First-principles data

With PBEsol ΔSCF on r2SCAN+rVV10 geometries, we obtain for a surface N atom (bonded to 3 Al, and to C of the adsorbate; level with the adsorbate-free surface's top heavy atom) beside intact adsorbed Ru(EtCp)2 on clean (10-10) surface of AlN (surface concentration Γ = 0.59 nm⁻²) (remark: its lab check passed, but had no case like this; partly dissociated, with a bond stretched by over 18%) a core-level N 1s binding energy (from the vacuum level of the adsorbate-free surface, calibrated to one measured line) of 402.11 eV and a core-level N 1s binding-energy shift (relative to the substrate's own line) of 0.76 eV.
With PBEsol ΔSCF on r2SCAN+rVV10 geometries, we obtain for a surface N atom (bonded to 5 Ti, and to Si of the adsorbate; 0.2 Å above the adsorbate-free surface's top heavy atom) beside the adsorbed product of the step SiH2(NEt2)2 → SiH2(NEt2)* + NEt2* on bare TiN(100) (coverage 0.86 per nm²) (remark: its lab check passed, but had no case like this; the program warned about the relaxation's electronic state; the product may have lower forms) a core-level N 1s binding energy (from the Fermi level, calibrated to one measured line) of 397.96 eV and a core-level N 1s binding-energy shift (relative to the substrate's own line) of 0.53 eV.
Calculations on an N atom (bonded to H, C and Si, and to Zr of the surface) of intact adsorbed SiH2(NHtBu)2 on bare monoclinic-phase ZrO2 (-111) substrate (surface concentration Γ = 0.75 nm⁻²) with HSE06 ΔSCF on r2SCAN+rVV10 geometries (remark: its lab check passed, but had no case like this) yield a core-level N 1s binding energy (from the vacuum level of the adsorbate-free surface, calibrated to one measured line) of 403.65 eV.
Calculations on an N atom (in a molecule with no bond to the surface; bonded to 2 C and Ta; N-C 1.44 to 1.45 Å, N-Ta 2.04 Å; one of 4 alike) of intact adsorbed Ta(NMe2)5 on clean (110) surface of NiAl (surface concentration Γ = 1.08 nm⁻²) with PBEsol ΔSCF on r2SCAN+rVV10 geometries (remark: its lab check passed, but had no case like this; the hole is probably overscreened in this small cell) yield a core-level N 1s binding energy (from the Fermi level, calibrated to one measured line) of 397.75 eV.
With PBEsol ΔSCF on r2SCAN+rVV10 geometries, we obtain for a surface N atom (bonded to 3 Si; 2.0 Å below the adsorbate-free surface's top heavy atom) beside reacted acetic acid (split into C2H3O2 (on Si) and H (on N)) on pristine (10-10) facet of β-phase Si3N4 (surface concentration Γ = 0.76 nm⁻²) (remark: its lab check passed, but had no case like this; other products may be lower) a core-level N 1s binding energy (from the vacuum level of the adsorbate-free surface, calibrated to one measured line) of 403.27 eV and a core-level N 1s binding-energy shift (relative to the substrate's own line) of -0.39 eV.
Calculations on an N atom (bonded to 2 C, and to Ga of the surface) of intact adsorbed pyridine on clean (110) surface of In0.5Ga0.5As (surface concentration Γ = 0.69 nm⁻²) with PBEsol ΔSCF on r2SCAN+rVV10 geometries (remark: its lab check passed, but had no case like this; the alloy is an ordered stand-in; less sure, as electrons probably drifted into a level that the hole pulls down) yield a core-level N 1s binding energy (from the vacuum level of the adsorbate-free surface, calibrated to one measured line) of 404.73 eV.
Calculations on an N atom (in C7H17HfN2O2; bonded to 2 C and Hf; one of 2 alike) of the adsorbed product of the step O-Hf(NEtMe)3* + HCOOH → O-Hf(NEtMe)2(O2CH)* + HNEtMe (earlier: Hf(NEtMe)4 binds at O-H and loses NEtMe as HNEtMe) on hydroxylated α-cristobalite SiO2(101) (single silanols, 4.9 OH/nm²) (surface concentration Γ = 0.61 nm⁻²) with r2SCAN ΔSCF on r2SCAN+rVV10 geometries (remark: its lab check passed, but had no case like this; the product may have lower forms) yield a core-level N 1s binding energy (from the vacuum level of the adsorbate-free surface, calibrated to one measured line) of 403.29 eV.
With r2SCAN ΔSCF on r2SCAN+rVV10 geometries, we obtain for an N atom (in C6H18HfN3; bonded to 2 C and Hf, and to Ga of the surface; one of 2 alike) of the adsorbed product of the step Hf(NMe2)4 → Hf(NMe2)3* + NMe2* on bare β-Ga2O3(010) (coverage 0.73 per nm²) (remark: its lab check passed, but had no case like this; the surface is metastable, as it has a lower form; the product may have lower forms) a core-level N 1s binding energy (from the vacuum level of the adsorbate-free surface, calibrated to one measured line) of 404.65 eV.
Calculations on an N atom (in F2N; bonded to 2 F, and to Ge of the surface) of reacted NF3 (split into F2N (on Ge) and F (on Ge)) on Ge(100)-(2×1) with two H atoms per dimer, one at each end (surface concentration Γ = 0.78 nm⁻²) with PBEsol ΔSCF on r2SCAN+rVV10 geometries (remark: other products may be lower; less sure, as electrons probably drifted into a level that the hole pulls down) yield a core-level N 1s binding energy (from the vacuum level of the adsorbate-free surface, calibrated to one measured line) of 406.40 eV.
With r2SCAN ΔSCF on r2SCAN+rVV10 geometries, we obtain for an N atom (bonded to 2 C and Hf; accepting an H bond from O; one of 4 alike) of intact adsorbed Hf(NEt2)4 on amorphous Al2O3 with 7.2 OH per nm² (coverage 0.45 per nm²) (remark: its lab check passed, but had no case like this; one small patch, and a learned potential made the glass; the surface is metastable, as it has a lower form; at best metastable, as a reacted form is lower) a core-level N 1s binding energy (from the vacuum level of the adsorbate-free surface, calibrated to one measured line) of 401.75 eV.
Calculations on an N atom (bonded to 3 H, and to Hf of the surface; donating an H bond to F) of intact adsorbed NH3 on a-HfO2 (6.7 F/nm²) (surface concentration Γ = 0.84 nm⁻²) with HSE06 ΔSCF on r2SCAN+rVV10 geometries (remark: its lab check passed, but had no case like this; one small patch, and a learned potential made the glass; the surface is metastable, as it has a lower form; a bond of the surface opens) yield a core-level N 1s binding energy (from the vacuum level of the adsorbate-free surface, calibrated to one measured line) of 406.46 eV.
With r2SCAN ΔSCF on r2SCAN+rVV10 geometries, we obtain for an N atom (bonded to C and W, and to Ir of the surface) of intact adsorbed W(NtBu)2(NMe2)2 on clean (111) surface of iridium (surface concentration Γ = 0.63 nm⁻²) (remark: its lab check passed, but had no case like this) a core-level N 1s binding energy (from the Fermi level, calibrated to one measured line) of 397.44 eV.